First-principles data

[DFT-PBE] Ta2Si (ditantalum silicide) (No. 62): energy of formation = -0.54 eV/atom; vs measured: Ta2Si (I4/mcm): formation enthalpy -125.6 kJ/mol (298 K)